Computed values

Task: estimate the r²SCAN result for Ba2Sr3Pd (space group No. 71) ((001)-plane biaxial strain: -2.4%).
Answer: density of states within about 0.2 eV of the Fermi energy 0.854 states/eV per atom, strain energy per atom 5.744 meV per atom and mean in-plane stress σ∥ (positive = tensile) -0.781 GPa

Task: estimate the MN15-L result for Sc2ZrN3 (space group No. 71) (ε_[010] = -1.5%, uniaxial).
Answer: density of states within about 0.2 eV of the Fermi energy 0.174 states/eV per atom

Q: What does r²SCAN give for NbCd2Ag (space group No. 123)?
A: The density of states within about 0.2 eV of the Fermi energy is 0.533 states/eV per atom, the mean Fermi speed is 5.554 10⁵ m/s, the polarization-averaged intraband plasma energy is 5.554 eV, the ωp (basal plane) is 6.134 eV, the Drude plasma frequency for light polarized along c is 4.156 eV and the product of resistivity and electron mean free path, averaged over directions is 11.22 10⁻¹⁶ Ω m².

Task: estimate the r²SCAN+rVV10 result for ZrPtIn (space group No. 194).
Answer: density of states within about 0.2 eV of the Fermi energy 0.427 states/eV per atom

Q: What does SCAN give for HfZrMo2 (space group Fm-3m) (remark: doubtful: the average over energy may be far from the value at the Fermi level itself, and can even change the other way)?
A: The density of states within about 0.2 eV of the Fermi energy is 1.641 states/eV per atom.

Task: estimate the DFT-LDA result for TiRu7 (space group P-6m2).
Answer: density of states within about 0.2 eV of the Fermi energy 0.998 states/eV per atom

Task: estimate the GGA-PBEsol result for Nb6MoZn (space group No. 139).
Answer: density of states within about 0.2 eV of the Fermi energy 1.061 states/eV per atom, modulus of rigidity (Hill average) 44.33 GPa, E_Hill 123.2 GPa, second-order elastic constant C11 265.4 GPa, second-order elastic constant C12 157.8 GPa and second-order elastic constant C13 140.2 GPa

Task: estimate the WC result for Hf2Mo3Pt (space group No. 166) (in the unit cell of Hf2Ta3Pt).
Answer: density of states within about 0.2 eV of the Fermi energy 1.135 states/eV per atom

Task: estimate the LDA (VWN) result for La2Au (space group No. 166) (in the unit cell of La2Rh).
Answer: density of states within about 0.2 eV of the Fermi energy 1.286 states/eV per atom and mean Fermi speed 3.049 10⁵ m/s

Q: What does r²SCAN give for BaAg2GaGe (space group I4mm)?
A: The density of states within about 0.2 eV of the Fermi energy is 0.377 states/eV per atom, the modulus of rigidity (Hill average) is 28.70 GPa, the E_Hill is 74.31 GPa, the second-order elastic constant C11 is 108.3 GPa, the second-order elastic constant C12 is 18.65 GPa and the second-order elastic constant C13 is 50.09 GPa.

Q: What does HSE give for ordered Mg0.6Hg0.4O (space group No. 139)?
A: The density of states within about 0.2 eV of the Fermi energy is 0.043 states/eV per atom.

Q: What does AM05 give for Sn2Ge4SiC (space group No. 42) (ε_[001] = +0.8%, uniaxial)?
A: The density of states within about 0.2 eV of the Fermi energy is 0.051 states/eV per atom, the strain energy per atom is 0.384 meV per atom and the uniaxial stress (tension positive) is 0.709 GPa.

Task: estimate the DFT-LDA result for ordered Ta1.5Nb1.5Ir (space group No. 155).
Answer: density of states within about 0.2 eV of the Fermi energy 0.577 states/eV per atom

Q: What does GGA-PBEsol give for Ca2CuO3 (space group No. 71) (ε_[001] = +1.5%, uniaxial)?
A: The density of states within about 0.2 eV of the Fermi energy is 0.121 states/eV per atom, the strain energy per atom is 1.752 meV per atom and the uniaxial stress (tension positive) is 3.052 GPa.

Q: What does HSE give for LaPdZnPb2 (space group I-4m2)?
A: The density of states within about 0.2 eV of the Fermi energy is 0.223 states/eV per atom.

Q: What does SOGGA give for EuMn2Sb2 (space group No. 164) (remark: not the ground state)?
A: The density of states within about 0.2 eV of the Fermi energy is 1.490 states/eV per atom, the spin polarization near the Fermi level is 3.47 % and the largest single-site spin moment (m_max) is 6.478 μ_B.

Q: What does MVS give for V5Pt (space group No. 65)?
A: The density of states within about 0.2 eV of the Fermi energy is 0.639 states/eV per atom.

Task: estimate the DFT-LDA result for Zn4Cu2Ga (space group I4/mmm).
Answer: density of states within about 0.2 eV of the Fermi energy 0.265 states/eV per atom

Task: estimate the HSE result for Cu6MgAl (space group No. 225).
Answer: density of states within about 0.2 eV of the Fermi energy 0.239 states/eV per atom

Task: estimate the vdW-DF-C09 result for In2NAs (space group No. 160).
Answer: density of states within about 0.2 eV of the Fermi energy 0.184 states/eV per atom and mean Fermi speed 3.906 10⁵ m/s

Q: What does GGA-PBEsol give for LaNiAgGa (space group No. 160) (in the unit cell of LaNiCuGa)?
A: The density of states within about 0.2 eV of the Fermi energy is 0.692 states/eV per atom and the mean Fermi speed is 3.867 10⁵ m/s.

Q: What does HSE give for TaWMo2As4 (space group Amm2)?
A: The density of states within about 0.2 eV of the Fermi energy is 0.274 states/eV per atom.

Q: What does BEEF-vdW give for ZrWN (space group No. 74)?
A: The density of states within about 0.2 eV of the Fermi energy is 0.439 states/eV per atom.

Q: What does PBEsol+D3(BJ) give for Ca3Zn (space group No. 221)?
A: The density of states within about 0.2 eV of the Fermi energy is 1.307 states/eV per atom.

Task: estimate the DFT-LDA result for YNb2Ge2 (space group No. 139) (in the unit cell of YV2Ge2).
Answer: density of states within about 0.2 eV of the Fermi energy 0.299 states/eV per atom

Task: estimate the optB88-vdW result for Au2AgIn (space group No. 139).
Answer: density of states within about 0.2 eV of the Fermi energy 0.326 states/eV per atom and mean Fermi speed 11.90 10⁵ m/s

Task: estimate the OFR2 result for ZrNiGe (space group No. 129).
Answer: density of states within about 0.2 eV of the Fermi energy 0.500 states/eV per atom

Q: What does GGA-PBEsol give for MgV4GaC2 (space group No. 187)?
A: The density of states within about 0.2 eV of the Fermi energy is 0.538 states/eV per atom, the modulus of rigidity (Hill average) is 109.0 GPa, the E_Hill is 263.8 GPa, the second-order elastic constant C11 is 320.6 GPa, the second-order elastic constant C12 is 68.43 GPa and the second-order elastic constant C13 is 81.27 GPa.

Task: estimate the r²SCAN+SOC result for CaYRh2 (space group No. 123) (remark: doubtful).
Answer: density of states within about 0.2 eV of the Fermi energy 0.408 states/eV per atom and mean Fermi speed 6.356 10⁵ m/s

Task: estimate the SCAN result for Ti2S3 (space group No. 166).
Answer: density of states within about 0.2 eV of the Fermi energy 0.429 states/eV per atom

Q: What does GGA-PBEsol give for ZrTa2TiSi2 (space group Cm)?
A: The density of states within about 0.2 eV of the Fermi energy is 0.593 states/eV per atom, the modulus of rigidity (Hill average) is 120.5 GPa, the E_Hill is 295.7 GPa, the product of resistivity and electron mean free path, averaged over directions is 13.46 10⁻¹⁶ Ω m², the Poisson's ratio νH in the Hill approximation is 0.227 and the polycrystalline longitudinal elastic wave velocity vl is 6.005 km s⁻¹.

Q: What does vdW-DF3-opt2 give for TaPd2Cu (space group No. 139)?
A: The density of states within about 0.2 eV of the Fermi energy is 0.528 states/eV per atom and the mean Fermi speed is 2.756 10⁵ m/s.